* Sc2GaGe [Amm2, #38]: r²SCAN V/N 19 Å³ per atom
* Zr2CuSi2 [C2/m, #12]: r²SCAN+rVV10 bulk modulus K 156 GPa
* pyrite-type osmium disulfide: HSE06 calculated bandgap energy 0.8 eV [observed: optical gap 2.0 eV (pyrite, polycrystal)]
* InRuO4 [P2/c, #13], (11-1)-oriented surface: r²SCAN (remark: on (11−1), next to O and Ru) r2SCAN final-state (FS) energy of H2 split into neighbouring adsorbates -1.24 eV
* CsCuSe [Pmma, #51]: an optimally tuned hybrid (PBE-based, with a spin-orbit correction) calculated band gap indirectness (E_dir − E_g) from the optimally tuned hybrid 0.02 eV
* MgCu7Al5 [Imm2, #44]: r²SCAN shear modulus G 67 GPa, elastic modulus 169 GPa
* ordered Mg0.25Hg0.75S [P-43m, #215], (100)-oriented surface: r²SCAN surface energy γ 0.2 J m-2
* Pd3InGa2 [P6/mmm], (20-21) surface: r²SCAN work function Φ 4.3 eV
* CrSiF6 [P-1, #2]: r²SCAN+U (remark: the magnetic order is undecided) largest atomic magnetic moment 3.19 Bohr magnetons, magnetic polarization J 0.50 T, E(lowest non-FM order) − E(FM) 0.0 meV per magnetic atom
* TiGeSi [Cmcm], (010) surface: r²SCAN (remark: on (010), O next to Ge, H to Ge and Ti) ΔE‡_diss(H2O*, r²SCAN) 1.16 eV, H2O dissociation barrier starting from the gas-phase molecule at the r2SCAN level 0.88 eV, r²SCAN transition state energy for dissociative chemisorption of H2O 0.884 eV
* MgCo4P12O36 [P1]: r²SCAN shear modulus G 44 GPa, elastic modulus 111 GPa
* Lu6In5RhO18 [Cm]: r²SCANh formation energy -2.7 eV atom⁻¹